Calculated properties

formula  symmetry  system  method  remark  substitution energy [eV]
SbAs3Te6  P2_1/m  Si atom occupying an As lattice site (site 1 of 3), 1-in-12 replacement  r²SCAN+rVV10  doubtful: it includes the strain energy of another functional's geometry  0.3
Tl2Pt2O7  Fd-3m  Cd atom occupying a Tl lattice site, 1-in-8 replacement  MS1  doubtful: it includes the strain energy of another functional's geometry  -0.2
Zr5InPb3  P63/mcm  Ga substituting for In, 1 in 4  r²SCAN  -  -0.9
Y2Sc6O  Fm-3m  Hf atom occupying an Y lattice site, 1-in-8 replacement  MACE-MPA-0 (machine-learned potential)  -  -0.1
ScTaRuIr  F-43m  Zr atom occupying a Ta lattice site, 1-in-8 replacement  AM05  doubtful: it includes the strain energy of another functional's geometry  -0.9
TiPt2S5Se  P3m1  As atom occupying a Se lattice site, 1-in-4 replacement  rev-vdW-DF2  doubtful: it includes the strain energy of another functional's geometry  1.5
Mg2Cd5STe6  Cm  Br atom occupying a Te lattice site (site 5 of 6), 1-in-12 replacement  HSE06  -  0.7
theta-TaN  P-6m2  Na atom occupying a Ta lattice site, 1-in-18 replacement  HSE06  -  4.7
ZrPd2Si2  I4/mmm  Ge atom occupying a Si lattice site, 1-in-10 replacement  GGA-PBEsol  -  0.6
In4GaBAs6  P1  Si atom occupying a B lattice site, 1-in-4 replacement  PET-OMat-S (machine-learned potential)  -  -1.5
Hf4SnSe8Te2  P3m1  Sb atom occupying a Te lattice site (site 1 of 2), 1-in-6 replacement  rev-vdW-DF2  doubtful: it includes the strain energy of another functional's geometry  1.4
In6Ga2PtO8  Fm-3m  Hg substituting for In, 1 in 12  r²SCAN+rVV10  doubtful: it includes the strain energy of another functional's geometry  3.1
LiSr3Be3B3O9F4  R3m  Cl atom occupying a F lattice site (3-fold site), 1-in-8 replacement  HSE06  doubtful: it includes the strain energy of another functional's geometry  4.6
MgCdZn4O6  Pm  In substituting for Mg, 1 in 4  r²SCAN+D3(BJ)-ATM  -  3.0
ZrGaSe  P4/nmm  P atom occupying a Se lattice site, 1-in-8 replacement  PET-OMat-S (machine-learned potential)  -  0.7
Fe3Pt2Ni7  P4/mmm  Co substituting for Ni (next to 4 Fe and 8 Ni), 1 in 28  PET-OMat-S (machine-learned potential)  -  0.1
Hf4RhPd3  Pm  Zn atom occupying a Pd lattice site (site 2 of 3), 1-in-12 replacement  GGA-PBEsol  -  1.2
In2MnTeO8  Cmmm  Pb atom occupying an In lattice site, 1-in-4 replacement  r²SCAN+rVV10  -  2.2
Sc2Rh5CuB2  P4/mbm  Ga atom occupying a B lattice site, 1-in-8 replacement  optB88-vdW  doubtful: it includes the strain energy of another functional's geometry  1.2
La8As4PSe3  R-3m  K atom occupying a La lattice site (next to 3 As and 3 Se), 1-in-16 replacement  r²SCAN+D3(BJ)-ATM+SOC  doubtful: it includes the strain energy of another functional's geometry  1.8
Hf3Ti2N5  I4/mmm  Sn atom occupying a Hf lattice site (site 2 of 2), 1-in-15 replacement  PET-OMat-S (machine-learned potential)  -  6.6
Y2PtSi3  P6/mmm  Ge substituting for Si, 1 in 12  r²SCAN+SOC  -  0.3
RuP3  P-1  Sn substituting for P (site 4 of 6), 1 in 36  r²SCAN+D3(BJ)-ATM  -  2.7
wurtzite MgTe  -  Y atom occupying a Mg lattice site, 1-in-24 replacement  GGA-PBEsol  -  0.7
Ge5Si9C2  Pm  Sn atom occupying a Si lattice site (site 4 of 9), 1-in-18 replacement  r²SCAN  -  1.0
Sc2Ge  P4/nmm  Sn atom occupying a Ge lattice site, 1-in-8 replacement  GGA-PBEsol  -  0.4
Ba2Pt6BGe  R-3m  Cl atom occupying a B lattice site, 1-in-4 replacement  MACE-MPA-0 (machine-learned potential)  -  1.7
TaP  I4_1md  Br atom occupying a P lattice site, 1-in-18 replacement  GGA-PBEsol  doubtful  2.8
SnSb2Te4  R-3m  Hf atom occupying a Sb lattice site, 1-in-8 replacement  vdW-DF-C09  doubtful: it includes the strain energy of another functional's geometry  -1.1
AgIn2SbTe2  Cm  Pb atom occupying an In lattice site, 1-in-12 replacement  MS-B86bl  doubtful: it includes the strain energy of another functional's geometry  0.7
Hf2TaNbC4  I4/mmm  Cl atom occupying a C lattice site (next to 4 Hf, 1 Nb and 1 Ta), 1-in-16 replacement  r²SCAN+SOC  -  2.1
BaLa2RuO6  R-3  Hf atom occupying a La lattice site, 1-in-8 replacement  r²SCAN  doubtful: it includes the strain energy of another functional's geometry  -0.1